Calculated properties

According to SCAN+rVV10, Ra2Sn (Fm-3m) has a computed band gap of 0.0 eV.

According to SG4, a slab cut parallel to the (100) plane of LuZnSn₂ (thickness: approx. 8 Å) has a computed band gap of 0.0 eV.

According to HSE06+D3(BJ), a two-dimensional structure of YbOBr (P4/nmm, no. 129) (1L) (remark: 4f levels left out) has a computed band gap of 5.9 eV.

According to HSE06+D3(BJ), a two-dimensional structure of Ca₂FeO₃Br (P4/nmm, no. 129) (2 monolayers) (remark: not the ground state; doubtful) has a computed band gap of 1.2 eV.

According to DFT-LDA, the LaAgAl₄Ge₂(10-10) surface (R-3m, no. 166) (thickness t = 3.7 Å) has a computed band gap of 0.0 eV.

According to HSE06 hybrid DFT, a slab cut parallel to the (110) plane of YZrZn₂ (about 7 Å thick, orientation given in the ordered crystal's axes, with lanthanum in place of the outermost yttrium) has a computed band gap of 0.0 eV.

At the r2SCAN meta-GGA level, GeSiO4 (P21/c) shows a computed band gap of 3.9 eV.

At the HISS level, a sheet of Nb2Sn3S10 (C2/m) (1 layer) (remark: doubtful: differences from other cells or methods may come from unequal k-meshes, smearings or other settings) shows a computed band gap of 0.5 eV.

At the HISS level, the (010) surface of RbKC2 (Pnma) (11.4 Å film) shows a computed band gap of 4.1 eV.

At the HSE06 hybrid DFT level, the BaCuSb(11-20) surface (P6₃/mmc, no. 194) (thickness t = 9.1 Å) shows a computed band gap of 1.3 eV.

According to HSE06 hybrid DFT, the NbFe₂In(110) surface (Fm-3m, no. 225) (thickness t = 8.6 Å) has a computed band gap of 0.0 eV.

According to HSE12, the (100) surface of SrO3 (Aea2) (8.8 Å film) has a computed band gap of 4.8 eV.

According to HSE06 hybrid DFT, the (001) surface of PtSbAs (P213) (9.3 Å film) has a computed band gap of 0.0 eV.

At the HSE06 hybrid DFT level, a slab cut parallel to the (110) plane of Ta₄WMo (~9 Å thick, outermost W replaced by Fe) shows a computed band gap of 0.0 eV.

At the r2SCAN meta-GGA level, Sn3CSi12 (Fmm2) shows a computed band gap of 0.4 eV.

According to HISS, a slab cut parallel to the (001) plane of RhSb (thickness: approx. 10 Å) has a computed band gap of 0.0 eV.

At the LAK level, TiCu2Ag2Al (Amm2) shows a computed band gap of 0.0 eV.

At the HISS level, the MoSi₂(001) surface (Pnma, no. 62) (thickness t = 12.5 Å) shows a computed band gap of 0.0 eV.

According to GGA-PBEsol, the Ti₅Ta(10-10) surface (P-62m, no. 189) (thickness t = 17.4 Å) has a computed band gap of 0.0 eV.

At the HSE06 hybrid DFT level, CsLiTlBi (R3m) shows a computed band gap of 0.7 eV.

According to BEEF-vdW, TaTiSi (P4/mbm, no. 127) has a computed band gap of 0.0 eV.

At the HSE12s level, the MnFe₂Pt(100) surface (I4/mmm, no. 139) (thickness t = 3.6 Å) (remark: not the ground state) shows a computed band gap of 0.0 eV.

At the PBEsol+DMFT level, a slab cut parallel to the (111) plane of Cs₂MnBr₆ (about 12 Å thick, orientation given in the ordered crystal's axes, with thallium in place of the outermost cesium) shows a computed band gap of 1.4 eV.

At the rSCAN level, Zn₃BiI₃ (Pm, no. 6) shows a computed band gap of 0.7 eV.

According to HSE12, Mg₃Y₃AuCu₂ (P-62m, no. 189) has a computed band gap of 0.0 eV.

According to HISS+SOC, the TaNb₂Mo₃(010) surface (Cmmm, no. 65) (thickness t = 9.2 Å) has a computed band gap of 0.0 eV.

At the DFT-LDA level, Y₂PtSi (Amm2, no. 38) shows a computed band gap of 0.0 eV.

According to HSE06+D3(BJ), NbPtS3Te (Pm) has a computed band gap of 0.0 eV.

According to BLYP, the half-Heusler YbPdBi(110) surface (thickness t = 9.4 Å) (remark: 4f levels left out) has a computed band gap of 0.0 eV.

At the DFT-LDA level, Be2Zr (Cmmm) shows a computed band gap of 0.0 eV.

According to DFT-LDA, the KAsF₆(010) surface (C2/m, no. 12) (thickness t = 11.5 Å) has a computed band gap of 5.5 eV.

At the PBEsol+DMFT level, Nb₂MnIr₃ (P2/m, no. 10) shows a computed band gap of 0.0 eV.